When Bi₂Se₂ICl [P3m1] (superlattice with 2/2 periodicity) is calculated with PET-OMat-S+D3(BJ) (machine-learned potential), the formation energy is -0.68 eV per atom.
When In₂Cu₂Mg₄SrBa [P4mm] (superlattice with 2/2 periodicity) is calculated with MACE-MPA-0 (machine-learned potential), the formation energy is -0.17 eV per atom.
We ran SOGGA on Pd₃Pt₄Fe [I4/mmm] and found that its formation energy is -0.11 eV per atom.
We ran LDA on SnZnHf₄ [P4/mmm] (superlattice with 1/1 periodicity) and found that its formation energy is -0.20 eV per atom.
When AuAgLi₄Sb₂ [P4̄m2] (superlattice with 1/1 periodicity) is calculated with PET-MAD-S 1.6 (machine-learned potential), the formation energy is -0.54 eV per atom.
We ran rev-vdW-DF2 on a nanosheet of InSb₂Te₄ and found that its formation energy is -0.10 eV per atom.
When Cu₂NiLa [R3m] is calculated with HSE06 (remark: doubtful: it includes the strain energy of another functional's geometry), the formation energy is -0.19 eV per atom.
We ran r2SCAN on SrRhNiBiSb [P4/nmm] (1 + 1 superlattice) and found that its formation energy is -0.57 eV per atom.